Simulation summary

r²SCAN+rVV10 predicts that AlMe2Cl adsorbed on bare rutile TiO2(110) (coverage 0.87 per nm², intact) (remark: not checked against measurements; depends on the slab's thickness; counts from the monomer, though the vapour can be largely dimers) has an adsorption energy, defined as E(adsorbate/surface) − E(surface) − E(free adsorbate) of -2.10 eV.
rev-vdW-DF2//r²SCAN+rVV10 predicts that AlEt3 adsorbed on amorphous Al2O3 with 7.2 OH per nm² (coverage 0.90 per nm², intact) (remark: not checked against measurements; one small patch, and a learned potential made the glass; counts from the monomer, though the vapour can be largely dimers; the surface is metastable, as it has a lower form) has an adsorption energy, defined as E(adsorbate/surface) − E(surface) − E(free adsorbate) of -1.76 eV.
HSE06-D3//r²SCAN+rVV10 gives acetylacetone (enol) adsorbed on amorphous Si3N4 with 4.3 NH2 and 4.3 NH per nm² (coverage 0.86 per nm², intact) (remark: not checked against measurements; one small patch, and a learned potential made the glass; the surface is metastable, as it has a lower form) an adsorption energy, defined as E(adsorbate/surface) − E(surface) − E(free adsorbate) of -0.75 eV.
RPBE-D3//r²SCAN+rVV10 predicts that trisilylamine adsorbed on amorphous HfO2 with 6.7 OH per nm² (adsorbed as the whole molecule, 0.84 per square nanometre) (remark: not checked against measurements; one small patch, and a learned potential made the glass) has an adsorption energy, defined as E(adsorbate/surface) − E(surface) − E(free adsorbate) of -0.84 eV.
r²SCAN+rVV10 gives SO2Cl2 on the (101) face of low-cristobalite SiO2 bearing 4.9 single silanol groups per nm² (adsorbed as the whole molecule, 0.61 per square nanometre) (remark: this method missed its lab check) an adsorption energy, defined as E(adsorbate/surface) − E(surface) − E(free adsorbate) of -0.48 eV.
rev-vdW-DF2 predicts that HI adsorbed on the bare (111) facet of Ir (adsorbed as the whole molecule, 0.98 per square nanometre) (remark: the same calculation in r2SCAN+rVV10 missed its lab check; at best metastable, as a reacted form is lower in r2SCAN+rVV10) has an adsorption energy, defined as E(adsorbate/surface) − E(surface) − E(free adsorbate) of -0.66 eV.
ωB97M-V//r²SCAN+rVV10 predicts that Ga(NMe2)3 adsorbed on hydroxylated β-Ga2O3(010), with 5.8 terminal OH and 5.8 bridging OH per nm² (adsorbed as the whole molecule, 0.73 per square nanometre) (remark: not checked against measurements; counts from the monomer, though the vapour can be largely dimers; at best metastable, as a reacted form is lower in r2SCAN+rVV10) has an adsorption energy, defined as E(adsorbate/surface) − E(surface) − E(free adsorbate) of -1.88 eV.
r²SCAN+rVV10//rev-vdW-DF2 gives adsorbed AlH2F on Rh(111) (remark: the same calculation in rev-vdW-DF2 missed its lab check; a bond is so stretched that an adsorbate may be little more than its pieces; the slab's lower magnetic state isn't used) an energy of adsorption (negative = exothermic) of -4.12 eV and a formation energy w.r.t. Al(s) + HF(g) + H2(g) of -4.44 eV.